First-principles data

At the DD-PBE0 level, interstitial H in amorphous InGaZnO4 (cooled at 3 K/ps) (168-atom sample no. 8) (remark: a learned potential made the glass; the activation energy is too high, to judge by measurements) shows a macroscopic migration barrier, highest saddle on the easiest long-range path minus deepest-site energy, q = +1 of 1.24 eV.

According to HSE06, the C<sub>O</sub>–Sn<sub>Si</sub> pair in low quartz (SiO<sub>2</sub>) (charge -1, spin 1/2, about C1 symmetry, nucleus: O with 2 Si at 1.60 to 1.64 Å, 2.81 Å from the atom with the most spin) has a principal component of A(¹⁷O) with the smallest absolute value of -3.12 MHz, a principal component of A(¹⁷O) with the second-largest magnitude of -3.30 MHz, a ¹⁷O A-tensor eigenvalue of largest magnitude of -19.6 MHz and a core-polarization contribution to the ¹⁷O isotropic hyperfine coupling constant of 4.21 MHz.

At the r2SCAN+rVV10 level, one Cl2 molecule in hydrogenated amorphous silicon carbonitride (SiCN:H) with 21% H (modelled as Si46N32C26H28) (at one cell's lowest site, centred 1.98 Å from the nearest atom of the undisturbed glass, closest contact Cl to H 2.28 Å) (remark: not checked against measurements; the glass is a bond-switching model; for the intact gas, which may also react with the glass) shows an energy of solution from the gas phase (negative if energetically favourable) of -0.51 eV and a ΔZPE of dissolution of 0.03 eV.

At the one-shot HSE06 on r2SCAN+rVV10 orbitals and geometries level, a free-standing HfO<sub>2</sub> slab (parent phase: tetragonal P42/nmc, orientation: (101), cation layers: 5) (indexed on a 3.6 × 3.6 × 5.2 Å cell, with 5 H2O taken up on each face per 45 Å² cell) (remark: not checked against measurements) shows an energy of the parent bulk crystal relative to the bulk monoclinic (P21/c) phase of 155.5 meV per cation.

According to HSE06-D3(BJ)//r2SCAN+rVV10 with a ωB97M-V cluster correction, the reaction Si-H* + AlMe3 → Si-AlMe2* + CH4 (ligand exchange on a hydrogen-ended surface) on Si(111) with each surface Si atom capped by one hydrogen atom (1.15 nm² cell) (remark: not checked against measurements) has a transition-state energy above the adsorbed reactants of 1.34 eV, an energy of the activated complex with the isolated reactants taken as zero of 0.85 eV, a backward activation energy from the adsorbed product complex of 1.70 eV and an overall energy barrier including desorption (largest rise from any state to a subsequent one) of 1.34 eV.

According to r2SCAN on r2SCAN+rVV10 geometries, a surface Mo atom (bonded to H and 10 Mo; level with the adsorbate-free surface's top heavy atom; one of 2 alike) beside the adsorbed product of the step SiH4 → SiH3* + H* on pristine molybdenum (110) substrate (coverage 0.89 per nm²) (remark: the product may have lower forms) has a Q<sub>Bader</sub> of Mo (ground state) of 0.07 e and a QTAIM charge of Mo in the presence of the core hole, including the hole's charge of -0.36 e.

At the r2SCAN on r2SCAN+rVV10 geometries level, intact adsorbed trimethyl(pyrrolidino)silane on pristine ruthenium (0001) substrate (coverage 0.99 per nm²) shows a work function after adsorption of 3.38 eV.

According to ωB97M-V//ωB97X-D3(BJ), the gas-phase dissociation TiCl3(OPh) → TiCl2(OPh) + Cl (remark: not checked against measurements) has a BDE at 0 K of 3.75 eV.

At the RPBE//r2SCAN+rVV10 level, the reaction N-H* + N-SiH2Cl* → (N)2SiH2* + HCl (later ligand exchange; following N-H* + SiH2Cl2 → N-SiH2Cl* + HCl; the grafted Si is bonded to one NH of the surface) on β-Si<sub>3</sub>N<sub>4</sub>(0001) with 6.0 surface NH<sub>2</sub> and 6.0 surface NH species per square nanometre (1.50 nm² cell) (remark: r2SCAN+rVV10 missed its lab check on barriers; may be largely strain; other bonds change too) shows a backward barrier from the adsorbed products of 0.50 eV and an overall energy barrier including desorption (largest rise from any state to a later one) of 1.60 eV.

According to r2SCAN, the Ca<sub>i</sub> defect in m-ZrO<sub>2</sub> (in the lowest form on its migration path) (remark: a rival form or path lies close; not checked against measurements) has a lowest principal value of the force dipole tensor at defect charge q = +2, Fermi level at the top of the valence band (positive when it dilates the crystal) of 8.5 eV, an intermediate principal component of the defect elastic dipole in charge state +2, Fermi energy at the valence-band maximum, positive for a defect that expands the host of 21.0 eV and an elastic dipole tensor, max. principal value (q = +2, E<sub>F</sub> at VBM, > 0 for expansion) of 23.3 eV.